| formula | space group | functional | D_calc [g/cm3] | cohesion energy [eV/atom] |
|---|---|---|---|---|
| monoclinic Ac4Si2AsO8Br | P21/m | r2SCAN+rVV10 | 7.41 | 6.56 |